First-principles data

* W4MoS10 (space group Cm, no. 8): MACE-MPA-0+D3(BJ) (machine-learned potential) heat of formation -1.0 eV/atom
* NiCu2Al4 (space group R3m): PBE V/N 14 Å³ per atom
* GeCrTe3, 2D sheet: HSE06 maximum spin magnetic moment on a single atom 3.372 Bohr magnetons
* HfNb2Zr3Zn6 (space group Cmm2, no. 35): PBE N(E) within ~0.4 eV of EF 0.707 states/eV per atom, mixing energy relative to HfZrZn2 and NbZrZn2 in the P4mm structure -0.189 meV per atom
* W5Re2 (space group C2/m, no. 12): PBE (remark: doubtful: it includes the strain energy of another functional's geometry) heat of formation 0.1 eV/atom
* Ga2AlAs3 (space group Imm2, no. 44), (010) surface, 6.0-Å-thick slab: HSE06@PBE electron affinity (EA) 4.7 eV
* Ti2CoNiSi8 (space group Cmmm, no. 65), neutral native Si interstitial, supercell of 24 atoms: LDA N(E) within ~0.4 eV of EF 0.334 states/eV per atom
* SnSi3 (space group Pmn21, no. 31), (100) surface, 4.0 Å layer with hydrogen surface passivation: HSE06@PBE electron affinity (EA) 2.7 eV
* PdZnAl4 (space group I422), (100) surface, 9.3 Å film: PET-OMat-S (machine-learned potential) surface formation energy 0.9 J m⁻²
* InGa2As3 (space group Cm, no. 8), neutral vacancy on the As sublattice (next to 2 Ga and 2 In), supercell of 30 atoms: optB88-vdW theoretical largest Eg near the Fermi energy 0.453 eV, theoretical electronic gap between occupied and empty levels 0.000 eV
* marcasite-type OsP2 (space group Pnnm), (010) surface, 8.8 Å film: r²SCAN electron affinity (EA) 5.1 eV
* AgCuBr2 (space group R3m, no. 160): PBE minimum optical phonon frequency ω_min at the Γ point (imaginary modes negative) 24.09 cm^-1
* cesium cadmium tribromide (CsCdBr3) (space group P63/mmc, no. 194), (10-10) surface, 13.2-Å-thick slab: r²SCAN electron affinity (EA) 2.4 eV
* ZrTaVSi6 (space group P2, no. 3): MACE-MPA-0 (machine-learned potential) heat of formation -0.4 eV/atom
* Zn3S2Se (space group P3m1, no. 156), (11-20) surface, 7.7-Å-thick slab: PBE0@PBE ionization potential (IP) 7.1 eV
* Al2PbGeI2 (space group P3m1, no. 156), 2D sheet, thickness 1 layer: PET-OMAD-S (machine-learned potential) (remark: doubtful: it includes the strain energy of another functional's geometry) heat of formation -0.2 eV/atom